Calculated properties

r²SCAN+rVV10 run on wurtzite AlN(0001) capacitor with shorted TiC(110) electrodes, 8 cation planes thick, rock-salt TiC strained to fit the film, single domain, planes counted from the interface that the polarization points away from (remark: not checked against measurements; an electrode reconstructed; an interface reacted) finished: polar cation–anion off-centring along the film normal in cation layer 1 = 0.77 Å, polar cation–anion off-centring along the film normal in cation layer 2 = 0.58 Å, polar cation–anion off-centring along the film normal in cation layer 3 = 0.58 Å, polar cation–anion off-centring along the film normal in cation layer 4 = 0.58 Å, polar cation–anion off-centring along the film normal in cation layer 5 = 0.58 Å, polar cation–anion off-centring along the film normal in cation layer 6 = 0.58 Å
r²SCAN+rVV10 run on a shorted capacitor of wurtzite ZnO (0001) between MoSi2(110) electrodes, 8 cation planes thick, tetragonal MoSi2 strained to fit the film, abrupt single-domain model, planes counted from the interface that the polarization points away from (remark: not checked against measurements; the electrode is strained by up to 5.6%) finished: polar cation–anion off-centring along the film normal in cation layer 1 = 0.66 Å, polar cation–anion off-centring along the film normal in cation layer 2 = 0.65 Å, polar cation–anion off-centring along the film normal in cation layer 3 = 0.65 Å, polar cation–anion off-centring along the film normal in cation layer 4 = 0.65 Å, polar cation–anion off-centring along the film normal in cation layer 5 = 0.64 Å, polar cation–anion off-centring along the film normal in cation layer 6 = 0.64 Å